[GGA-PBEsol] CoTe5 (P2/m), at 1 GPa: lowest optical phonon at the zone centre (negative if imaginary) = -60.96 cm⁻¹
[MACE-MPA-0 (machine-learned potential)] Ga3B4P7 (I-4m2, #119), -3% (100) biaxial strain: lowest optical phonon at the zone centre (negative if imaginary) = 67.63 cm⁻¹
[HSE] CdZn3Se3Te (Pmm2, #25), uniaxially strained by +2.4% along [010], zero transverse strain: lowest optical phonon at the zone centre (negative if imaginary) = 48.47 cm⁻¹
[GGA-PBEsol] NbTa3 (P4_2/mmc, #131): lowest optical phonon at the zone centre (negative if imaginary) = 48.64 cm⁻¹
[r²SCAN] MgZn3S4 (P-43m, #215) (remark: doubtful: two programs disagree under PBEsol): lowest optical phonon at the zone centre (negative if imaginary) = 91.86 cm⁻¹
[r²SCAN] Ti4Cu (I4/m, #87): lowest optical phonon at the zone centre (negative if imaginary) = 73.50 cm⁻¹
[GGA-PBEsol] GaInNAs (Pmn21): lowest optical phonon at the zone centre (negative if imaginary) = 68.41 cm⁻¹
[GGA-PBEsol] Ba3Sc2Cu2O5S2 (I4/mmm, #139), uniaxially strained by -2.25% along [001], zero transverse strain: lowest optical phonon at the zone centre (negative if imaginary) = 43.38 cm⁻¹, mean electronic relative permittivity = 6.101, long-wavelength refractive index (mean over directions) = 2.470
[GGA-PBEsol] SnGe (P-3m1, #164), 1 GPa: lowest optical phonon at the zone centre (negative if imaginary) = 30.30 cm⁻¹
[HSE] CoNiB2 (Amm2, #38): lowest optical phonon at the zone centre (negative if imaginary) = 243.6 cm⁻¹
[HSE] WNi2 (Immm, #71), -2% (001) biaxial strain: lowest optical phonon at the zone centre (negative if imaginary) = 154.3 cm⁻¹
[r²SCAN] NiCuAl (Amm2): lowest optical phonon at the zone centre (negative if imaginary) = 71.25 cm⁻¹
[r²SCAN] RhTeS2 (C2/m, #12), +2.4% biaxial strain in (001), no Poisson relaxation: lowest optical phonon at the zone centre (negative if imaginary) = 22.06 cm⁻¹
[PET-OMat-S (machine-learned potential)] HfMnIrRh (F-43m, #216): lowest optical phonon at the zone centre (negative if imaginary) = 138.9 cm⁻¹
[MACE-MPA-0 (machine-learned potential)] RhPt5 (Cmmm, #65), +3% biaxial strain in (010), no Poisson relaxation: lowest optical phonon at the zone centre (negative if imaginary) = 82.21 cm⁻¹
[GGA-PBEsol] calcium metaphosphate (CaP2O6) (C2/m, #12): lowest optical phonon at the zone centre (negative if imaginary) = -434.2 cm⁻¹, mean electronic relative permittivity = 2.796, long-wavelength refractive index (mean over directions) = 1.672 [expt.: CaP2O6 (tetragonal): refractive index = 1.588]